Computed values

Task: estimate the MS1 result for Ag1 Al1 Se1 Te1 (Pm, #6).
Answer: DOS within ~0.4 eV of EF 0.065 states/eV per atom and excess enthalpy over a mechanical mixture of Pmn21 AgAlTe2 and Pmn21 AgAlSe2 15.65 meV atom⁻¹

Task: estimate the r²SCAN+D3(BJ)-ATM result for Cd1 In6 Y3 Zn2 (C2/m, #12) (+2% [010] uniaxial strain).
Answer: DOS within ~0.4 eV of EF 0.334 states/eV per atom, strain energy 2.952 meV atom⁻¹ and σ (uniaxial, tension positive) 2.084 GPa